Computed values

hexagonal InGaO3 (space group P63/mmc), +1.5% uniaxial strain along [0001] by GGA-PBEsol -> strain-induced change in total energy 1.365 meV per atom, uniaxial stress (tension positive) 2.955 GPa
Si5GeN8 (space group Pm), -1.5% biaxial strain in the (001) plane by r²SCAN (remark: doubtful) -> strain-induced change in total energy 7.562 meV per atom
W₂CoNi (space group Pmmm, #47), +1.5% isotropic strain within the (001) plane by SevenNet-0 (machine-learned potential) -> strain-induced change in total energy 6.124 meV per atom, average in-plane stress (σ_xx + σ_yy)/2 (tensile > 0) 5.101 GPa
EuBaHfTiO6 (space group F-43m), -3% biaxial strain in the (001) plane by CHGNet 0.3.0+D3(BJ) (machine-learned potential) -> strain-induced change in total energy 27.23 meV per atom, average in-plane stress (σ_xx + σ_yy)/2 (tensile > 0) -12.02 GPa
W₃MoS₈ (space group Imm2, #44), ε_[100] = -1%, uniaxial by PET-MAD-S 1.6+D3(BJ) (machine-learned potential) -> strain-induced change in total energy 1.323 meV per atom, uniaxial stress (tension positive) -2.393 GPa
wurtzite beryllium telluride, -0.75% isotropic strain within the (0001) plane by PET-OMat-S (machine-learned potential) -> strain-induced change in total energy 1.084 meV per atom, average in-plane stress (σ_xx + σ_yy)/2 (tensile > 0) -1.063 GPa
BaCaTi₂O₆ (space group P4/mmm, #123), ε_[001] = +1%, uniaxial by GGA-PBEsol -> strain-induced change in total energy 1.042 meV per atom, uniaxial stress (tension positive) 2.799 GPa
Cr₂SbTe (space group P6̄m2, #187), +2.4% isotropic strain within the (0001) plane by SevenNet-0 (machine-learned potential) -> strain-induced change in total energy 5.540 meV per atom, average in-plane stress (σ_xx + σ_yy)/2 (tensile > 0) 1.754 GPa
GaP (gallium phosphide) (space group R3̄m, #166), +1.5% biaxial strain parallel to (0001), zero out-of-plane strain by MACE-MPA-0 (machine-learned potential) -> strain-induced change in total energy 5.503 meV per atom, average in-plane stress (σ_xx + σ_yy)/2 (tensile > 0) 2.670 GPa
anatase TiO2 (space group I41/amd), -1.5% biaxial strain in the (100) plane by GFN1-xTB (tight binding) -> strain-induced change in total energy 1.861 meV per atom, average in-plane stress (σ_xx + σ_yy)/2 (tensile > 0) -2.103 GPa
Ga₂Al₂PAs₃ (space group Cm, #8), ε_[100] = +1%, uniaxial by MACE-MPA-0 (machine-learned potential) -> strain-induced change in total energy 0.852 meV per atom, uniaxial stress (tension positive) 1.197 GPa
WMo₃S₂Te₆ (space group Imm2, #44), ε_[100] = -1.5%, uniaxial by rev-vdW-DF2 -> strain-induced change in total energy 2.513 meV per atom, uniaxial stress (tension positive) -2.241 GPa